Cl at a substitutional site in Si (charge +2, spin 1/2, about C2v symmetry, nucleus: Si with 4 Si at 2.35 to 2.37 Å, 3.54 Å from the atom with the most spin, mean of 2 alike) was studied in r2SCAN on HSE06 geometries (remark: the isotropic part lacks core polarization), where its isotropic ²⁹Si hyperfine coupling a equals -15.5 MHz and its axial ²⁹Si hyperfine coupling b (A∥ = a + 2b) equals -1.06 MHz. Cr at the Si position in 4H-SiC (space group P6_3mc) (4H polytype, charge -2, spin 2, on the quasi-cubic site of Si, about C3v symmetry, nucleus: Si with 4 C at 1.83 to 1.91 Å, 3.07 Å from the atom with the most spin, mean of 3 alike) was studied in PBEsol on HSE06 geometries (remark: the isotropic part lacks core polarization), where its isotropic ²⁹Si hyperfine coupling a equals -7.06 MHz and its axial ²⁹Si hyperfine coupling b (A∥ = a + 2b) equals -0.61 MHz. The complex formed by a missing N atom and a Si-on-N antisite defect in β-Si3N4 (charge -1, spin 1/2, on the N site with 3 Si at a mean 1.74 Å and the N site with 3 Si at a mean 1.74 Å, about C1 symmetry, nucleus: Si with 3 Si at 2.17 to 2.21 Å, part of the defect, 2.54 Å from the atom with the most spin) was studied in r2SCAN on HSE06 geometries (remark: this charge is never the stable one; the isotropic part lacks core polarization), where its isotropic ²⁹Si hyperfine coupling a equals -145 MHz and its axial ²⁹Si hyperfine coupling b (A∥ = a + 2b) equals 5.85 MHz. The complex formed by the O self-interstitial and the H interstitial in α-quartz SiO2 (space group P3_221) (charge 0, spin 1/2, about C1 symmetry, nucleus: Si with 4 O at 1.60 to 1.64 Å, 2.68 Å from the atom with the most spin) was studied in r2SCAN on HSE06 geometries (remark: the isotropic part lacks core polarization), where its isotropic ²⁹Si hyperfine coupling a equals 6.06 MHz and its axial ²⁹Si hyperfine coupling b (A∥ = a + 2b) equals -0.84 MHz.